WC+SOC gives Mg4SSe3 (Pmm2) (remark: doubtful) a mh* (harmonic average over directions) of 0.568 m0.

DFT (r2SCAN) predicts that monoclinic Ta2SrO6 (C2/m) (biaxial ε∥ = +1%, (100) plane) (remark: doubtful) has a mh* (harmonic average over directions) of 1.294 m0.

hybrid DFT (HSE06) gives monoclinic MgSiN2 (Cm) (remark: doubtful) a mh* (harmonic average over directions) of 1.242 m0.

rev-vdW-DF2 gives P2S3 (P21/c) (on the lattice of As2S3) a mh* (harmonic average over directions) of 1.357 m0.

r2SCAN+D3(BJ) predicts that cubic NbNaO3 (Pm-3m) (under 8 GPa pressure) (remark: doubtful) has a mh* (harmonic average over directions) of 1.536 m0.

DFT-PBEsol predicts that trigonal PdRbCsSi2 (P3m1) has a mh* (harmonic average over directions) of 0.639 m0, an arithmetic mean of the Voigt and Reuss shear moduli of 8.09 GPa, a VRH-averaged elastic modulus E of 21.32 GPa, a C11 of 18.58 GPa and a C12 of 10.34 GPa.

DFT-PBEsol predicts that orthorhombic Be2PN3 (Cmc21) has a mh* (harmonic average over directions) of 0.967 m0.

rVV10 predicts that monoclinic C8H18N2Se4 (C2/m) (constrained to the C8H18N2S4 lattice) (remark: doubtful) has a mh* (harmonic average over directions) of 1.939 m0.

DFT (r2SCAN) gives RbYIn2Br6 (R3) a mh* (harmonic average over directions) of 1.430 m0.

DFT (r2SCAN) gives hexagonal CdKGeO3F (P-6m2) (constrained to the KSrGeO3F lattice) (remark: doubtful) a mh* (harmonic average over directions) of 3.363 m0.

vdW-DF3-opt1 gives rhombohedral PbLa2I2 (R-3m) (biaxial ε∥ = -0.5%, (001) plane) (remark: doubtful: the gap is so narrow that the bands may be inverted) a mh* (harmonic average over directions) of 0.598 m0.

DFT (r2SCAN) gives rhombohedral SnCdPb2Te4 (R3m) a mh* (harmonic average over directions) of 0.247 m0.